Simulation summary

compound	symmetry	case	method	result
tetragonal Hf4NiSi	P4/mcc	Al on the Ni site (Al(Ni)), on 1 of 4 sublattice sites	r2SCAN	substitution energy 0.26 eV
TiW6	R-3	-	r2SCAN	lattice constant a 11.81 Å; lattice constant c 2.766 Å; density 17.15 g/cm³; mean distance to the nearest neighbour 2.734 Å; shortest distance between two atoms 2.733 Å
tetragonal ordered LaRuSn0.25Ge0.25Si0.5	I4mm	-	HSE06	volume 22.5 Å³/atom
trigonal GaAl4BN6	P3	-	rSCAN	theoretical widest gap near the Fermi level 4.532 eV; theoretical gap between filled and empty levels 4.532 eV